{"compound": "ilmenite-type MgGeO3", "space_group": "R-3", "system": "Co substituting for Mg, 1 in 8", "method": "PBEsol", "energy of substitution [eV]": 4.77}
{"compound": "TaW₃Mo₄", "space_group": "Immm", "method": "PBEsol", "lowest Γ-point phonon frequency excluding acoustic modes (imaginary reported as negative) [1/cm]": 89.19}